Computed values

- InGaZnO<sub>4</sub> in the amorphous phase, In atom (with a share of the trapped electrons; neighbours O at 2.04, 2.19 and 2.22 Å; nearest metal Ga at 2.63 Å; 2.53 Å from the defect) at an O vacancy holding one H (charge -1; as H on metal; the missing O was bonded to 1 In and 3 Ga; nearest metals Ga at 2.0 Å, Ga at 2.2 Å, Ga at 2.5 Å, In at 2.5 Å and In at 2.9 Å): r²SCAN (remark: a learned potential made the glass; metals trap two of the electrons, and in HSE06 such forms are almost never as stable as charge +1) additional s electron count in the atom's sphere compared with its defect-free value 0.20